Calculated properties

When the $\mathrm{Mo_{Cd}}$ defect in zinc-blende CdTe is calculated with HSE06 (remark: spin-orbit coupling matters here, and is left out; less sure for a partly filled d or f shell), the (+/2+) level relative to the valence band maximum is 0.38 eV, the (+/2+) level's depth below the conduction band minimum is 1.19 eV, the (0/+) level relative to the valence band maximum is 0.91 eV and the (0/+) level's depth below the conduction band minimum is 0.67 eV.

When the $\mathrm{C_{i}}$-$\mathrm{Sn_{Si}}$ complex in diamond cubic Si (total spin moment of 1 μB in the +1 charge state and 0 μB in the 0 charge state) is calculated with HISS (remark: this method missed its lab check), the (0/+) level relative to the valence band maximum is 0.50 eV and the (0/+) level's depth below the conduction band minimum is 0.92 eV.

We ran r2SCAN with HSE06 band edges on the $\mathrm{Mg_{In}}$ defect in InAlP$_{2}$ (space group P$\bar{4}$m2, tetragonal) (remark: may be too deep; only probably shallow; this method missed its lab check) and found that its (-/0) level relative to the valence band maximum is 0.07 eV and its (-/0) level's depth below the conduction band minimum is 2.19 eV.

We ran HSE06 on the $\mathrm{Lu_{Hf}}$-$\mathrm{Lu_{Hf}}$ complex in monoclinic HfO$_{2}$ (μ$_{tot}$(q = 0) = 0 μB, μ$_{tot}$(q = -1) = 1 μB, q = -1 in a metastable atomic configuration) (remark: one charge is never the lowest (negative U)) and found that its (-/0) level relative to the valence band maximum is 1.55 eV and its (-/0) level's depth below the conduction band minimum is 4.17 eV.

When the $\mathrm{Mo_{i}}$ defect in Zn$_{4}$SeS$_{3}$ (space group P$\bar{4}$3m, cubic) (ordered alloy) is calculated with DD-RSH-CAM (remark: a lower state may be missing; less sure for a partly filled d or f shell; a charge may not be stable; this method missed its lab check), the (-/0) level relative to the valence band maximum is 3.69 eV and the (-/0) level's depth below the conduction band minimum is 0.01 eV.

When F on O's site next to N on O's site in Si2N2O (space group Cmc21) (in its lowest form at each charge) is calculated with r²SCAN (remark: not checked against measurements), the (0/+) level relative to the valence band maximum is 0.83 eV, the d(E$_{T}$ − E$_{V}$)/dp, +1/0 level is 11 meV/GPa and the pressure derivative of the (+1/0) level depth below the conduction-band minimum is 56 meV/GPa.

We ran HSE06 on Pb on Cd's site in Mg3CdTe4 (space group P-43m) (an ordered alloy) (remark: spin-orbit coupling matters here, and is left out; a charge may not be stable; the host's gap may be too narrow) and found that its (+/2+) level relative to the valence band maximum is 0.24 eV and its (+/2+) level's depth below the conduction band minimum is 2.51 eV.

We ran HSE06 on Al on N's site in wurtzite AlN (space group P63mc) (net spin 0 μB at charge +4 and 1 μB at charge +3) (remark: the same atoms are lower as another defect; one charge is never the lowest (negative U); an unsure charge correction) and found that its (3+/4+) level relative to the valence band maximum is 2.52 eV and its (3+/4+) level's depth below the conduction band minimum is 3.07 eV.

We ran G0W0 from r2SCAN + r2SCAN relaxation energies on interstitial Ni in MgAl2O4 spinel (space group Fd-3m) (remark: a lower state may be missing; less sure for a partly filled d or f shell; the host's gap may be too narrow; not converged with the cell's size; not checked against measurements) and found that its (0/+) level relative to the valence band maximum is 6.01 eV.

When the $\mathrm{C_{i}}$-$\mathrm{Mg_{Si}}$ complex in 4H-SiC (space group P6$_{3}$mc, hexagonal) (lowest formation energy configuration for each q) is calculated with HSE06 (remark: not checked against measurements), the (2-/-) level relative to the valence band maximum is 2.47 eV, the d(E$_{T}$ − E$_{V}$)/dp, -1/-2 level is 3 meV/GPa and the pressure derivative of the (-1/-2) level depth below the conduction-band minimum is -1 meV/GPa.

We ran DD-RSH-CAM on Br on F's site in rhombohedral YOF (space group R-3m) (remark: the carriers may be the host's own; a charge may not be stable; the host's gap may be too wide) and found that its (2+/3+) level relative to the valence band maximum is 1.19 eV and its (2+/3+) level's depth below the conduction band minimum is 7.33 eV.

We ran r2SCAN with HSE06 band edges on N on O's site in rhombohedral LaAlO3 (space group R-3c) (remark: r2SCAN misplaces the host's 4f levels; the host's gap may be too narrow; this method missed its lab check) and found that its (+/3+) level relative to the valence band maximum is 1.08 eV, its (+/3+) level's depth below the conduction band minimum is 4.23 eV, its (0/+) level relative to the valence band maximum is 1.41 eV, its (0/+) level's depth below the conduction band minimum is 3.91 eV, its (-/0) level relative to the valence band maximum is 2.05 eV and its (-/0) level's depth below the conduction band minimum is 3.27 eV.

We ran r2SCAN with HSE06 band edges on the $\mathrm{Au_{i}}$ defect in c-BN (remark: a lower state may be missing; spin-orbit coupling matters here, and is left out; less sure for a partly filled d or f shell; a charge may not be stable; an unsure finite-size correction; the host's gap may be too narrow; the guest may have taken a host atom's site) and found that its (2+/3+) level relative to the valence band maximum is 0.12 eV and its (2+/3+) level's depth below the conduction band minimum is 5.67 eV.

We ran r2SCAN with HSE06 band edges on the $\mathrm{Co_{i}}$ defect in cubic CeO$_{2}$ (remark: a lower state may be missing; less sure for a partly filled d or f shell; r2SCAN misplaces the host's 4f levels; the host's gap may be too narrow) and found that its (2+/4+) level relative to the valence band maximum is 0.79 eV, its (2+/4+) level's depth below the conduction band minimum is 2.84 eV, its (+/2+) level relative to the valence band maximum is 2.68 eV and its (+/2+) level's depth below the conduction band minimum is 0.95 eV.

We ran DD-RSH-CAM on Pd on W's site in WO3 (space group P21/c) (remark: less sure for a partly filled d or f shell; a charge may not be stable) and found that its (2-/-) level relative to the valence band maximum is 2.24 eV, its (2-/-) level's depth below the conduction band minimum is 1.62 eV, its (3-/2-) level relative to the valence band maximum is 2.47 eV and its (3-/2-) level's depth below the conduction band minimum is 1.39 eV.

When the $\mathrm{Ru_{Bi}}$ defect in orthorhombic SrBi$_{2}$Ta$_{2}$O$_{9}$ (space group Cmc2$_{1}$, orthorhombic) is calculated with r2SCAN with HSE06 band edges (remark: less sure for a partly filled d or f shell; an unsure finite-size correction; the carriers may be the host's own; a charge may not be stable; the host's gap is unsure), the (4+/5+) level relative to the valence band maximum is 0.60 eV and the (4+/5+) level's depth below the conduction band minimum is 3.17 eV.

We ran HSE06 on the $\mathrm{H_{i}}$-$\mathrm{C_{O}}$ complex in HfZrO$_{4}$ (space group Pc, monoclinic) (at an O site coordinated by 2 Hf and 1 Zr (mean distance 2.11 Å), magnetic moment 1 μB in charge state 0 and 0 μB in charge state -1, metastable configuration in charge state -1) (remark: one charge is never the lowest (negative U)) and found that its (-/0) level relative to the valence band maximum is 2.78 eV and its (-/0) level's depth below the conduction band minimum is 2.84 eV.

We ran DD-r2SCAN on P on Ge's site next to a vacancy of Ge in diamond-cubic Ge (space group Fd-3m) (net spin 0 μB at charge -1 and 1 μB at charge -2) (remark: the spin is unsure; depends on the cell's size) and found that its (2-/-) level relative to the valence band maximum is 0.36 eV and its (2-/-) level's depth below the conduction band minimum is 0.34 eV.

We ran HISS on Tc on In's site in bixbyite In2O3 (space group Ia-3) (on the In site with 6 O neighbours at a mean 2.18 Å, net spin 2 μB at charge +2 and 3 μB at charge +1, in a metastable form at charge +2) (remark: this method missed its lab check) and found that its (+/2+) level relative to the valence band maximum is 1.03 eV and its (+/2+) level's depth below the conduction band minimum is 2.52 eV.

In the lab, GaAs (F-43m) shows a defect level above the valence band of 0.45 eV (for Cu, Cu-related acceptor, deeper level) and a defect level above the valence band of 0.15 eV (for Cu, first acceptor level). When Cu on Ga's site in zinc-blende GaAs (space group F-43m) (net spin 2 μB at charge 0 and 1 μB at charge -1) is calculated with r²SCAN (remark: depends on the cell's size; this method missed its lab check), the (-/0) level relative to the valence band maximum is 0.18 eV and the (-/0) level's depth below the conduction band minimum is 0.78 eV.

When the $\mathrm{Mg_{C}}$-$\mathrm{Be_{C}}$ complex in diamond (C) (lowest formation energy configuration for each q) is calculated with r²SCAN, the (-/0) level relative to the valence band maximum is 1.83 eV, the d(E$_{T}$ − E$_{V}$)/dp, 0/-1 level is 2 meV/GPa and the pressure derivative of the (0/-1) level depth below the conduction-band minimum is 4 meV/GPa.

We ran HSE06 on r2SCAN geometries on an Ir atom inserted into amorphous GeO$_{2}$ (mean over the most stable site of each cell) (remark: not checked against measurements; a learned potential made the glass) and found that its (2+/3+) level relative to the valence band maximum is 1.59 eV, its (+/2+) level relative to the valence band maximum is 1.99 eV, its (0/+) level relative to the valence band maximum is 3.31 eV and its (-/0) level relative to the valence band maximum is 3.66 eV.

We ran HSE06 on Pb on Be's site in wurtzite BeO (space group P63mc) (remark: spin-orbit coupling matters here, and is left out; the host's gap may be too narrow) and found that its (2-/-) level relative to the valence band maximum is 8.14 eV and its (2-/-) level's depth below the conduction band minimum is 1.42 eV.

We ran HSE06 on r2SCAN geometries on an Ir atom inserted into amorphous SiOCN containing 11% H (mean over the most stable site of each cell) (remark: not checked against measurements; the glass is a bond-switching model; charge or spin leaves the guest in some cells; inside a band) and found that its (2+/3+) level relative to the valence band maximum is -0.09 eV.